121Sb Mössbauer spectroscopy of Zn3Sb2(NH3)12S8·2NH3 (P-1, #2) was studied in r2SCAN+rVV10, where its δ(Sb) relative to InSb equals 2.92 mm/s, its Sb quadrupole coupling constant equals -3.93 mm/s, its Vzz(Sb) equals 8.97 ×10²¹ V/m² and its EFG asymmetry parameter η at the Sb site equals 0.52. 121Sb Mössbauer spectroscopy of CaScSb (P4/nmm, #129) was studied in r2SCAN+rVV10, where its δ(Sb) relative to InSb equals 1.86 mm/s, its Sb quadrupole coupling constant equals -1.86 mm/s, its Vzz(Sb) equals 4.24 ×10²¹ V/m² and its EFG asymmetry parameter η at the Sb site equals 0.28. The 121Sb Mössbauer spectrum of Ag4SnSb (P4mm) was studied in r²SCAN, where its δ(Sb) relative to InSb equals -1.59 mm/s, its Sb quadrupole coupling constant equals 1.73 mm/s, its Vzz(Sb) equals -3.96 ×10²¹ V/m² and its EFG asymmetry parameter η at the Sb site equals 0.01. 121Sb Mössbauer spectroscopy of Y6Sb2As3Te (C2/m, #12) was studied in r2SCAN+rVV10, where its δ(Sb) relative to InSb equals 1.55 mm/s, its Sb quadrupole coupling constant equals 0.32 mm/s, its Vzz(Sb) equals -0.74 ×10²¹ V/m² and its EFG asymmetry parameter η at the Sb site equals 0.83. Within r²SCAN, the 121Sb Mössbauer spectrum of Hf4C2BiSb (P-6m2) is found to have a δ(Sb) relative to InSb of 0.68 mm/s, a Sb quadrupole coupling constant of 6.31 mm/s, a Vzz(Sb) of -14.4 ×10²¹ V/m² and an EFG asymmetry parameter η at the Sb site of 0.00. 121Sb Mössbauer spectroscopy of BiSb3 (R-3m, #166) was studied in r2SCAN+rVV10, where its δ(Sb) relative to InSb equals -2.46 mm/s, its Sb quadrupole coupling constant equals 3.33 mm/s, its Vzz(Sb) equals -7.60 ×10²¹ V/m² and its EFG asymmetry parameter η at the Sb site equals 0.60. 121Sb Mössbauer spectroscopy of Mg14GaSb (P-6m2, #187) was studied in r²SCAN, where its δ(Sb) relative to InSb equals -0.98 mm/s, its Sb quadrupole coupling constant equals -3.53 mm/s, its Vzz(Sb) equals 8.06 ×10²¹ V/m² and its EFG asymmetry parameter η at the Sb site equals 0.00. Within r²SCAN, 121Sb Mössbauer spectroscopy of Sc6Ga5Sb (Cmmm, #65) is found to have a δ(Sb) relative to InSb of 0.78 mm/s, a Sb quadrupole coupling constant of 6.48 mm/s, a Vzz(Sb) of -14.8 ×10²¹ V/m² and an EFG asymmetry parameter η at the Sb site of 0.24. The 121Sb Mössbauer spectrum of Sc4SnSbTe2 (P2/m) was studied in r2SCAN+rVV10, where its δ(Sb) relative to InSb equals 1.50 mm/s, its Sb quadrupole coupling constant equals -0.19 mm/s, its Vzz(Sb) equals 0.44 ×10²¹ V/m² and its EFG asymmetry parameter η at the Sb site equals 0.21. Within r²SCAN, the 121Sb Mössbauer spectrum of Ba3Sb2O7 (I4/mmm) is found to have a δ(Sb) relative to InSb of -2.68 mm/s, a Sb quadrupole coupling constant of 3.11 mm/s, a Vzz(Sb) of -7.10 ×10²¹ V/m² and an EFG asymmetry parameter η at the Sb site of 0.00. Within r²SCAN, 121Sb Mössbauer spectroscopy of LaCuSb (P-6m2, #187) is found to have a δ(Sb) relative to InSb of 2.11 mm/s, a Sb quadrupole coupling constant of 3.37 mm/s, a Vzz(Sb) of -7.69 ×10²¹ V/m² and an EFG asymmetry parameter η at the Sb site of 0.00. 121Sb Mössbauer spectroscopy of Li2SrAg2Sb2 (R-3m, #166) was studied in r²SCAN, where its δ(Sb) relative to InSb equals 1.60 mm/s, its Sb quadrupole coupling constant equals 3.91 mm/s, its Vzz(Sb) equals -8.91 ×10²¹ V/m² and its EFG asymmetry parameter η at the Sb site equals 0.00. The 121Sb Mössbauer spectrum of CoSnSb (Pmn21) was studied in r²SCAN, where its δ(Sb) relative to InSb equals -0.51 mm/s, its Sb quadrupole coupling constant equals 8.81 mm/s and its Vzz(Sb) equals -20.1 ×10²¹ V/m². Within r2SCAN+rVV10, 121Sb Mössbauer spectroscopy of La6SbP2S3 (C2/m, #12) is found to have a δ(Sb) relative to InSb of 1.08 mm/s, a Sb quadrupole coupling constant of 0.61 mm/s, a Vzz(Sb) of 1.39 ×10²¹ V/m² and an EFG asymmetry parameter η at the Sb site of 0.99. Within r²SCAN, 121Sb Mössbauer spectroscopy of Hf4C2SbAs (P-6m2, #187) is found to have a δ(Sb) relative to InSb of 0.52 mm/s, a Sb quadrupole coupling constant of 8.35 mm/s, a Vzz(Sb) of -19.0 ×10²¹ V/m² and an EFG asymmetry parameter η at the Sb site of 0.00. Within r²SCAN, 121Sb Mössbauer spectroscopy of La2Ni4SbP3 (P-4m2, #115) is found to have a δ(Sb) relative to InSb of 0.32 mm/s, a Sb quadrupole coupling constant of 11.37 mm/s, a Vzz(Sb) of -25.9 ×10²¹ V/m² and an EFG asymmetry parameter η at the Sb site of 0.00. 121Sb Mössbauer spectroscopy of TlAgSbTe3 (P2_1/m, #11) was studied in r2SCAN+rVV10, where its δ(Sb) relative to InSb equals -4.69 mm/s, its Sb quadrupole coupling constant equals -0.79 mm/s, its Vzz(Sb) equals 1.80 ×10²¹ V/m² and its EFG asymmetry parameter η at the Sb site equals 0.54. Within r2SCAN+rVV10, 121Sb Mössbauer spectroscopy of Ag3SbTe3 (R-3, #148) is found to have a δ(Sb) relative to InSb of -6.45 mm/s, a Sb quadrupole coupling constant of -0.23 mm/s, a Vzz(Sb) of 0.52 ×10²¹ V/m² and an EFG asymmetry parameter η at the Sb site of 0.00. 121Sb Mössbauer spectroscopy of Ta5Sb (Cmmm, #65) was studied in r²SCAN, where its δ(Sb) relative to InSb equals 3.08 mm/s, its Sb quadrupole coupling constant equals 2.24 mm/s, its Vzz(Sb) equals -5.11 ×10²¹ V/m² and its EFG asymmetry parameter η at the Sb site equals 0.29. The 121Sb Mössbauer spectrum of Ba3Sb2 (P-3m1) was studied in r2SCAN+rVV10, where its δ(Sb) relative to InSb equals 1.11 mm/s, its Sb quadrupole coupling constant equals 0.24 mm/s, its Vzz(Sb) equals -0.54 ×10²¹ V/m² and its EFG asymmetry parameter η at the Sb site equals 0.00. 121Sb Mössbauer spectroscopy of InSbO4 (I4_1md, #109) was studied in r²SCAN, where its δ(Sb) relative to InSb equals 7.92 mm/s, its Sb quadrupole coupling constant equals -5.74 mm/s, its Vzz(Sb) equals 13.1 ×10²¹ V/m² and its EFG asymmetry parameter η at the Sb site equals 0.19. Within r²SCAN, 121Sb Mössbauer spectroscopy of Hf3Pt3Sb4 (I-43d, #220) is found to have a δ(Sb) relative to InSb of 1.31 mm/s, a Sb quadrupole coupling constant of 7.00 mm/s, a Vzz(Sb) of -16.0 ×10²¹ V/m² and an EFG asymmetry parameter η at the Sb site of 0.00. The 121Sb Mössbauer spectrum of Ti4Sb2AsP (P-3m1) was studied in r²SCAN, where its δ(Sb) relative to InSb equals 1.00 mm/s, its Sb quadrupole coupling constant equals 3.46 mm/s, its Vzz(Sb) equals -7.88 ×10²¹ V/m² and its EFG asymmetry parameter η at the Sb site equals 0.00. Within r²SCAN, the 121Sb Mössbauer spectrum of Rh2TiSb (I4/mmm) is found to have a δ(Sb) relative to InSb of 3.18 mm/s, a Sb quadrupole coupling constant of -4.95 mm/s, a Vzz(Sb) of 11.3 ×10²¹ V/m² and an EFG asymmetry parameter η at the Sb site of 0.04.